Calculated properties

PBEsol on HSE06 geometries run on wurtzite AlN, rhenium-for-aluminum substitution, charge -1, spin 5/2, about C3v symmetry, nucleus: N with 4 Al at 1.89 to 1.90 Å, 3.26 Å from the atom with the most spin finished: isotropic ¹⁴N hyperfine coupling a = 1.79 MHz, axial ¹⁴N hyperfine coupling b (A∥ = a + 2b) = 0.28 MHz, quadrupole coupling eQVzz/h of ¹⁴N = -0.08 MHz, net spin on the atom (in its Voronoi cell) = 0.028 electrons
r2SCAN on HSE06 geometries run on wurtzite GaN, indium–lithium complex (In_Ga–Li_Ga), charge 0, spin 1, about C1 symmetry, nucleus: N with 3 Ga at 1.94 to 1.96 Å and 1 Li at 2.26 Å, with the most spin (remark: in a test radical the isotropic part was over 25% off the all-electron value) finished: isotropic ¹⁴N hyperfine coupling a = 21.0 MHz, axial ¹⁴N hyperfine coupling b (A∥ = a + 2b) = 14.9 MHz
PBEsol on HSE06 geometries run on h-BN, carbon–carbon complex (C_B–C_N), at the measured lattice, charge +1, spin 1/2, about C2v symmetry, nucleus: N with 3 B at 1.43 to 1.46 Å, 4.28 Å from the atom with the most spin finished: isotropic ¹⁴N hyperfine coupling a = 0.70 MHz, axial ¹⁴N hyperfine coupling b (A∥ = a + 2b) = 1.54 MHz, quadrupole coupling eQVzz/h of ¹⁴N = 0.46 MHz, net spin on the atom (in its Voronoi cell) = 0.030 electrons